Simulation summary

## Sc3Li2Zn (P4/mmm)
DFT (r2SCAN) results
ΔH_f: 0.00 eV/atom

## CaAuZn2Sn (I4mm, tetragonal)
AM05 results
ΔH_f: -0.39 eV/atom

## La2Ag3Ga (Cm, monoclinic)
vdW-DF2 results
remark: doubtful
ΔH_f: -0.44 eV/atom

## Rb2InH5 (I4mm)
WC results
ΔH_f: -0.15 eV/atom

## Nb4CN3 (Pm, monoclinic)
r²SCAN+SOC results
ΔH_f: -0.89 eV/atom

## Sr2PtZn (R3m, rhombohedral)
OFR2 results
ΔH_f: -0.60 eV/atom

## Au5AgZn (P4/mmm, tetragonal)
DFT (r2SCAN) results
ΔH_f: -0.08 eV/atom

## NbSbS (Immm)
DFT (r2SCAN) results
ΔH_f: -0.48 eV/atom

## HfZr2TiN2 (Amm2, orthorhombic)
DFT (LDA) results
remark: doubtful: it includes the strain energy of another functional's geometry
ΔH_f: -1.68 eV/atom

## Cd4SSe2Te (I-4, tetragonal)
DFT (r2SCAN) results
ΔH_f: -0.71 eV/atom

## Nb4Ag3 (P6/mmm, hexagonal)
DFT (r2SCAN) results
ΔH_f: 0.32 eV/atom

## ScGa3InN5 (Imm2, orthorhombic)
DFT (r2SCAN) results
ΔH_f: -0.46 eV/atom